Computed values

The (10-10) surface of Zr5Hg4 (P63/mcm) was studied in DFT (r2SCAN), where its r²SCAN adsorption energy of H equals -1.39 eV. A (10-12)-oriented surface of YHf$_2$N$_3$ (P-3m1) (slab: large) was studied in DFT (r2SCAN), where its r²SCAN adsorption energy of H equals -0.665 eV.